First-principles data

[r2SCAN shifted to the HSE06 gap] In3Rb2 (I4/mmm): long-wavelength refractive index = 4.31, ε∞ = 18.6, optical constant n at 589 nm = 3.71, optical birefringence (λ → ∞) = 0.650, birefringence Δn at 589 nm = 0.021, lowest photon energy with direct absorption coefficient α_dir ≥ 1 μm⁻¹ = 0.69 eV
[r2SCAN shifted to the HSE06 gap] LiPSe2 (Cc): computed absorption onset relative to the band gap = 0.14 eV, lowest photon energy with direct absorption coefficient α_dir ≥ 10 μm⁻¹ = 2.21 eV, direct optical absorption coefficient α at λ = 589 nm = 6.9 per μm, limiting efficiency of a 0.5-micrometre-thick solar cell based on the direct absorption spectrum = 25.0 %
[r2SCAN+rVV10] S4Sn3Sr (Pm): elastic shear modulus = 23.0 GPa, modulus of elasticity in tension = 58.3 GPa, Poisson's ratio = 0.27, density ρ = 4.84 g cm⁻³, bulk modulus = 40.8 GPa, universal elastic anisotropy index = 1.6
[r2SCAN+rVV10] C2HCl5 (P21/c): electron effective mass along b = 2.3 m_0, electron effective mass at 20° from the a axis = 2.7 m_0, effective electron mass m*e (∥ [101]) = 3.7 m_0